Simulation summary

* SiO$_{2}$(101) (α-cristobalite, single SiOH: 4.9 nm⁻²), surface O atom (bonded to Si, and to Al of the adsorbate; 0.3 Å below the adsorbate-free surface's top heavy atom) beside the adsorbed product of the step O-H* + AlEt3 → O-AlEt2* + C2H6, coverage 0.61 per nm²: r²SCAN ΔSCF on r²SCAN+rVV10 geometries (remark: its lab check passed, but had no case like this; the product may have lower forms) core-level O 1s binding energy (from the vacuum level of the adsorbate-free surface, calibrated to one measured line) 536.50 eV, core-level O 1s binding-energy shift (relative to the substrate's own line) -1.47 eV, initial-state part of the O 1s shift (relative to the substrate's own line) -1.28 eV, final-state (screening) part of the O 1s shift (relative to the substrate's own line) -0.19 eV